Simulation summary

harmonic transition-state theory on r²SCAN+rVV10//rev-vdW-DF2 predicts that the loss of one H atom from adsorbed COOH to the Ir(111) surface, leaving CO2* and H* (remark: the same calculation in rev-vdW-DF2 missed its lab check on barriers) has a log10 of the forward rate coefficient in s⁻¹ at 200 °C of 3.1, a log10 of the forward rate coefficient in s⁻¹ at 300 °C of 4.8, a log10 of the forward rate coefficient in s⁻¹ at 400 °C of 6.0 and a log10(k_rev/s⁻¹) at 300 °C, per site at unit coverages of 4.5.

harmonic transition-state theory on RPBE//rev-vdW-DF2 gives Mo(CO)2* → Mo(CO)* + CO* on the Mo/N-terminated β-Mo2N(001) surface (remark: the surface itself rearranges; the saddle has no imaginary mode on a rigid slab) a log10 of the forward rate coefficient in s⁻¹ at 200 °C of 0.3, a log10 of the forward rate coefficient in s⁻¹ at 300 °C of 2.5 and a log10 of the forward rate coefficient in s⁻¹ at 400 °C of 4.1.

harmonic transition-state theory on r²SCAN+rVV10//rev-vdW-DF2 gives HCOOH* + O* -> HCOO* + OH* on Ru (10-11) (remark: the same calculation in rev-vdW-DF2 missed its lab check on barriers) a log10 of the forward rate coefficient in s⁻¹ per surface site at 200 °C, for unit coverages of the reactants of 12.6, a log10 of the forward rate coefficient in s⁻¹ per surface site at 300 °C, for unit coverages of the reactants of 12.9, a log10 of the forward rate coefficient in s⁻¹ per surface site at 400 °C, for unit coverages of the reactants of 13.0 and a log10(k_rev/s⁻¹) at 300 °C, per site at unit coverages of 7.7.

harmonic transition-state theory on r²SCAN+rVV10//rev-vdW-DF2 gives the reaction CNH* → NH* + C* on Si-terminated C54-TiSi2(111) (remark: the same calculation in rev-vdW-DF2 missed its lab check on barriers; the surface itself rearranges) a log10 of the forward rate coefficient in s⁻¹ at 200 °C of 7.7, a log10 of the forward rate coefficient in s⁻¹ at 300 °C of 8.7, a log10 of the forward rate coefficient in s⁻¹ at 400 °C of 9.4 and a log10(k_rev/s⁻¹) at 300 °C, per site at unit coverages of -1.5.

harmonic transition-state theory on RPBE//rev-vdW-DF2 predicts that the reaction Rh(C2H4)(Cp)* → Rh(Cp)* + C2H4* on Rh(111) has a log10 of the forward rate coefficient in s⁻¹ at 200 °C of 7.0, a log10 of the forward rate coefficient in s⁻¹ at 300 °C of 8.0, a log10 of the forward rate coefficient in s⁻¹ at 400 °C of 8.7 and a log10(k_rev/s⁻¹) at 300 °C, per site at unit coverages of -0.3.

harmonic transition-state theory on optB88-vdW//rev-vdW-DF2 predicts that Co(TMEDA)Cl2* conversion to Co(TMEDA)Cl* by reaction with AlI2* (by-product AlClI2*) on the Al/Co-terminated CoAl(110) slab (tmeda: tetramethylethylenediamine) (remark: the same calculation in rev-vdW-DF2 missed its lab check on barriers; a bond is so stretched that an adsorbate may be little more than its pieces; the barrier may be far too high, as the path may not begin at the reactant's lowest pose; further bonds break past the saddle) has a log10 of the forward rate coefficient in s⁻¹ per surface site at 200 °C, for unit coverages of the reactants of 3.3, a log10 of the forward rate coefficient in s⁻¹ per surface site at 300 °C, for unit coverages of the reactants of 4.9 and a log10 of the forward rate coefficient in s⁻¹ per surface site at 400 °C, for unit coverages of the reactants of 6.0.

harmonic transition-state theory on rev-vdW-DF2 gives the reaction CNH* → NH* + C* on N/Ti-terminated TiN(100) (remark: this method missed its lab check on barriers) a log10 of the forward rate coefficient in s⁻¹ at 200 °C of -2.3, a log10 of the forward rate coefficient in s⁻¹ at 300 °C of 0.5, a log10 of the forward rate coefficient in s⁻¹ at 400 °C of 2.4 and a log10(k_rev/s⁻¹) at 300 °C, per site at unit coverages of 7.9.

harmonic transition-state theory on RPBE//rev-vdW-DF2 gives the loss of one F atom from adsorbed Al(CH3)F2 to the Mo(110) surface, leaving Al(CH3)F* and F* a log10 of the forward rate coefficient in s⁻¹ at 200 °C of 6.8, a log10 of the forward rate coefficient in s⁻¹ at 300 °C of 7.9, a log10 of the forward rate coefficient in s⁻¹ at 400 °C of 8.7, a log10(k_rev/s⁻¹) at 300 °C, per site at unit coverages of 11.8 and a log10 of the reaction probability per gas-surface collision at 300 °C of -0.4.